DFT results

Compound & Space group & Theory & Result \\
\hline
trigonal RbAg$_2$SbS$_4$ & P3$_2$21 & r2SCAN+rVV10 & nearest neighbours (Sb–S) 2.35 Å; nearest neighbours (Ag–S) 2.48 Å; nearest neighbours (Rb–S) 3.36 Å \\
trigonal Nb$_3$Te$_4$Se$_2$ & P3m1 & r2SCAN+rVV10 & nearest neighbours (Nb–Se) 2.64 Å; nearest neighbours (Nb–Te) 2.79 Å \\
HoPtF7 & P21/c & r2SCAN & nearest neighbours (Pt–F) 1.93 Å; nearest neighbours (Ho–F) 2.15 Å \\
LiRu2O4 & Pnma & r2SCAN & nearest neighbours (Ru–O) 1.93 Å; nearest neighbours (Li–O) 2.04 Å \\
monoclinic Ba$_2$Bi$_2$O$_2$S$_3$ & C2/m & r2SCAN+rVV10 & nearest neighbours (Bi–O) 2.07 Å; nearest neighbours (Ba–O) 2.58 Å; nearest neighbours (Bi–S) 2.79 Å \\
monoclinic CaN$_2$Cl$_2$ & C2/m & r2SCAN+rVV10 & nearest neighbours (N–N) 1.09 Å; nearest neighbours (Ca–Cl) 2.74 Å \\
monoclinic Mg$_5$Ag$_{12}$Al$_2$ & C2/m & r2SCAN & nearest neighbours (Ag–Al) 2.70 Å; nearest neighbours (Ag–Ag) 2.79 Å; nearest neighbours (Mg–Ag) 2.81 Å \\
Cs2Cu2US4 & C2/m & r2SCAN+rVV10 & nearest neighbours (Cu–S) 2.32 Å; nearest neighbours (U–S) 2.69 Å; nearest neighbours (Cs–S) 3.42 Å \\
rhombohedral ordered Ba$_{0.5}$Sr$_{0.5}$F & R-3m & r2SCAN & nearest neighbours (Sr–F) 2.43 Å; nearest neighbours (Ba–F) 2.72 Å \\
tetragonal Y$_5$Cu$_2$Te & I4/mcm & r2SCAN & nearest neighbours (Y–Cu) 2.90 Å; nearest neighbours (Y–Te) 3.19 Å \\
tetragonal MnFeZn & I4mm & r2SCAN & nearest neighbours (Fe–Fe) 2.60 Å; nearest neighbours (Mn–Mn) 2.60 Å; nearest neighbours (Zn–Zn) 2.60 Å \\
monoclinic HfNi$_3$Zn$_9$ & C2/m & r2SCAN & nearest neighbours (Ni–Zn) 2.42 Å; nearest neighbours (Hf–Zn) 2.90 Å \\
monoclinic Ac$_3$Os$_2$O$_{10}$ & C2/m & r2SCAN & nearest neighbours (Os–O) 1.91 Å; nearest neighbours (Ac–O) 2.47 Å \\
MgZn14Ga & Amm2 & r2SCAN & nearest neighbours (Zn–Ga) 2.63 Å; nearest neighbours (Zn–Zn) 2.63 Å; nearest neighbours (Mg–Ga) 2.65 Å \\
trigonal titanium trichloride & P3$_1$ & r2SCAN+U+rVV10 & nearest neighbours (Ti–Cl) 2.39 Å \\
La6As3P2Te & C2/m & r2SCAN+rVV10 & nearest neighbours (La–As) 2.99 Å; nearest neighbours (La–P) 3.04 Å; nearest neighbours (La–Te) 3.19 Å \\
tetragonal SrIrPdGaSn & P4/nmm & r2SCAN & nearest neighbours (Ir–Ga) 2.52 Å; nearest neighbours (Ir–Sn) 2.63 Å; nearest neighbours (Pd–Sn) 2.67 Å; nearest neighbours (Sr–Ga) 3.36 Å \\
V3O4F2 & P-1 & r2SCAN+U & nearest neighbours (V–O) 1.77 Å; nearest neighbours (V–F) 2.04 Å \\
monoclinic C$_{24}$H$_{26}$Cl$_2$N$_4$O$_{12}$ & P2/c & r2SCAN+rVV10 & nearest neighbours (H–O) 0.97 Å; nearest neighbours (H–N) 1.04 Å; nearest neighbours (C–H) 1.08 Å; nearest neighbours (C–O) 1.24 Å; nearest neighbours (C–C) 1.38 Å; nearest neighbours (H–Cl) 2.09 Å \\
rhombohedral tellurium disulfide & R-3m & r2SCAN+rVV10 & nearest neighbours (Te–S) 2.68 Å \\
RbCdFeCl5 & C2/c & r2SCAN+U+rVV10 & nearest neighbours (Fe–Cl) 2.32 Å; nearest neighbours (Cd–Cl) 2.50 Å; nearest neighbours (Rb–Cl) 3.19 Å \\
tetragonal La$_4$RuBi$_2$ & I4/mmm & r2SCAN+rVV10 & nearest neighbours (La–Ru) 2.58 Å; nearest neighbours (La–Bi) 3.31 Å \\
monoclinic Rb$_3$PuF$_7$ & Cm & r2SCAN & nearest neighbours (Pu–F) 2.22 Å; nearest neighbours (Rb–F) 2.75 Å \\
tetragonal Li$_2$PtAu$_5$ & I4/mmm & r2SCAN & nearest neighbours (Au–Au) 2.82 Å; nearest neighbours (Li–Au) 2.82 Å; nearest neighbours (Pt–Au) 2.82 Å \\